Formula	System	Theory	Remark	Integrated IR absorption intensity per cell, polarised along the surface normal [km/mol]
α-cristobalite SiO2(101) with 4.9 single silanols per nm²	band of the bend of OH bonded to Si (mixed with the Si-O stretch of OH bonded to Si; motion of the slab's own bonds; 4 modes per cell) at the reacting site before the step O-H* + MoOCl4 → O-MoOCl3* + HCl, 1.6 nm² cell	DFT-PBEsol	not checked against measurements	50